DFT results

Within DFT (r2SCAN), Mn3Rh4Cu [Pmmm] is found to have a field gradient Vzz (Cu) of -0.65 ×10²¹ V/m², a field gradient's asymmetry (Cu) of 0.66, a quadrupole coupling size (Cu) of 3.43 MHz and a highest NQR line (Cu) of 1.83 MHz.
Within DFT (r2SCAN), Ba<sub>3</sub>Pd<sub>2</sub>Ga<sub>9</sub> [Immm] is found to have an absorption of a small sphere in water (400 to 700 nm) of 17 μm²/μm³ and an absorption of a small sphere in water (700 to 1350 nm) of 4.9 μm²/μm³.
Within DFT (r2SCAN), LaHfPd<sub>4</sub>Al<sub>2</sub> [P-6m2] is found to have an electrons per atom (filled shells, Pd 4d) of 9.2, a band centre from the Fermi level (filled shells, Pd 4d) of -3.76 eV, an electrons per atom (filled shells, Al 3p) of 2.2 and a band centre from the Fermi level (filled shells, Al 3p) of -3.01 eV.
MgAl<sub>2</sub>Se<sub>4</sub> [I-4] was studied in hybrid DFT (HSE06), where its computed band gap equals 3.8 eV.